Li3MnZr2Se6 (lithium manganese zirconium selenide) (C2/m, #12); r²SCAN; average volume per atom: 20.4 Å3/atom
intermetallic ZrPtZn3 (P2_1/m, #11); r²SCAN; electronic density of states at the Fermi level N(E_F): 0.46 per eV per atom
PuSiPO (Pmc2_1, #26); r²SCAN; minimum Si–O interatomic distance: 1.80 Å; minimum Si–P interatomic distance: 2.40 Å; minimum Pu–O interatomic distance: 2.58 Å
intermetallic Ti6Zn5Ga (Cmmm, #65); r²SCAN; inverse volume compressibility: 124 GPa
LaCoAsO6 (C2, #5); r2SCAN+U; C11: 302 GPa; C12: 131 GPa; C13: 105 GPa; C22: 296 GPa; C23: 101 GPa; C33: 229 GPa
ZnScInTe3 (zinc scandium indium telluride) (Cmcm, #63); r2SCAN+rVV10; energy above hull (E_hull): 40 meV atom⁻¹; energy of cohesion: 3.49 eV/atom; calculated density: 5.86 g cm⁻³; E_form (SOC): -0.802 eV/atom
C3H6ClNO (P2_1/c, #14); r2SCAN + SOC; r2SCAN band gap with spin-orbit coupling: 5.26 eV
Pb3Ho2Sn3S12 (lead holmium tin sulfide) (Pmc2_1, #26); r²SCAN; average volume per atom: 23.1 Å3/atom